{"compound": "monoclinic ZrO2", "system": "nearest-neighbor Ca_Zr–F_O pair, charge 0, spin 1/2, on the O site with 3 Zr at a mean 2.09 Å, about C1 symmetry, nucleus: Zr with 7 O at 2.05 to 2.27 Å, 3.24 Å from the atom with the most spin", "method": "DD-PBE0 on HSE06 geometries", "remark": "this charge is never the stable one; the isotropic part lacks core polarization", "axial ⁹¹Zr hyperfine coupling b (A∥ = a + 2b) [MHz]": 0.10}